| Crystal | Space group | Method | Remark | top zone-centre optical mode [cm⁻¹] |
|---|---|---|---|---|
| FeCo2Ru5 | No. 65 | SevenNet-0 (machine-learned potential) | not the ground state; doubtful: it relaxed to a cell whose proportions differ from the given one's by over 8%; without LO-TO splitting | 240 |
| lanthanum dititanate (La2Ti2O7) | No. 12 | MACE-MPA-0 (machine-learned potential) | without LO-TO splitting | 785 |